| compound | symmetry | system | functional | mean electron effective mass [m_e] |
|---|---|---|---|---|
| ordered InGa0.5Al0.5S3 | P-6m2 | at 1.5 GPa | r²SCAN | 0.16 |
| ordered InSe0.5S0.5 | P-3m1 | -0.5% biaxial strain in the (0001) plane | PBE+D3(BJ) | 0.11 |